Simulation summary

Task: estimate the DFT (r2SCAN) result for a nickel dopant on a rhodium site in C15 Rh₂Lu (1/16 substitution).
Answer: a 7.391 Å, ⟨d⟩ from the doped site to its 6 NNs 2.553 Å and ΔV_atom/V_atom -0.971 %

Task: estimate the DFT (r2SCAN) result for zincblende SiGe (space group F4̄3m).
Answer: a 5.545 Å

Q: What does DFT-PBEsol give for a gadolinium dopant on a lead site in alpha-PbO₂ (1/8 substitution)?
A: The a is 5.153 Å, the lattice parameter b is 5.863 Å, the c is 5.486 Å, the ⟨d⟩ from the doped site to its 6 NNs is 2.273 Å and the ΔV_atom/V_atom is 0.622 %.

Q: What does DFT (r2SCAN) give for a nickel dopant on a copper site in Al₃CuPt₄Sr₂ (space group P4̄m2) (1/4 substitution)?
A: The a is 4.333 Å, the c is 10.27 Å, the ⟨d⟩ from the doped site to its 4 NNs is 2.540 Å and the ΔV_atom/V_atom is -0.295 %.

Q: What does DFT (r2SCAN) give for a germanium dopant on a gallium site (next to 2 As and 2 P) in Al₂Ga₃P₂As₃ (space group C2) (x_Ge = 16.7%)?
A: The a is 12.59 Å, the lattice parameter b is 5.596 Å, the c is 8.876 Å, the ⟨d⟩ from the doped site to its 4 NNs is 2.475 Å and the ΔV_atom/V_atom is 1.074 %.

Q: What does DFT (r2SCAN) give for P substituting for Te in Hg2STe (space group P-4m2) (1 in 8)?
A: The a is 4.408 Å, the c is 6.167 Å, the ⟨d⟩ from the doped site to its 4 NNs is 2.459 Å and the ΔV_atom/V_atom is -2.386 %.

Task: estimate the DFT (r2SCAN) result for a fluorine dopant on an oxygen site in MoCs₂OBr₅ (space group I4mm) (1/4 substitution).
Answer: a 7.647 Å, c 10.70 Å, average distance from the impurity site to its closest neighbour 1.921 Å and ΔV_atom/V_atom 0.065 %

Task: estimate the r2SCAN+D3(BJ) result for SnTaHfS₆ (space group P3m1).
Answer: a 3.552 Å and c 17.72 Å

Q: What does DFT (r2SCAN) give for Al₂AgMn (space group P4/mmm)?
A: The a is 2.814 Å and the c is 7.553 Å.

Task: estimate the DFT (r2SCAN) result for ZrRuIrAl (space group F-43m).
Answer: a 6.284 Å, density 11.01 g/cc, mean nearest-neighbor separation 2.721 Å and smallest interatomic separation 2.721 Å

Task: estimate the DFT (r2SCAN) result for a selenium dopant on a phosphorus site (9-fold site) in ZnRu₃Mn₃P₄ (space group P6̄m2) (1/12 substitution).
Answer: a 7.163 Å, c 3.359 Å, ⟨d⟩ from the doped site to its 9 NNs 2.558 Å and ΔV_atom/V_atom 1.653 %

Q: What does DFT (r2SCAN) give for an antimony dopant on a tin site in Sn₃Zr₅ (space group P6₃/mcm) (1/12 substitution)?
A: The a is 8.516 Å, the c is 5.800 Å, the ⟨d⟩ from the doped site to its 11 NNs is 3.098 Å and the ΔV_atom/V_atom is -0.118 %.

Q: What does DFT (r2SCAN) give for Al₆Pt₄Ba (space group P6̄m2)?
A: The a is 7.348 Å and the c is 4.129 Å.

Q: What does DFT (r2SCAN) give for Ni₂RuW₂Si₄ (space group P3m1)?
A: The a is 3.919 Å, the c is 9.949 Å, the density is 8.765 g/cc, the mean nearest-neighbor separation is 2.389 Å and the smallest interatomic separation is 2.329 Å.

Task: estimate the DFT (r2SCAN) result for Mo₂FeCsO₈ (space group P3̄) (remark: not the ground state).
Answer: a 5.563 Å and c 8.222 Å

Task: estimate the DFT (r2SCAN) result for CaSr₆Ba₂ (space group C2/m).
Answer: a 13.45 Å, lattice parameter b 6.171 Å, c 12.89 Å, density 2.720 g/cc, mean nearest-neighbor separation 4.192 Å and lattice parameter β (conventional cell) 106.4 degrees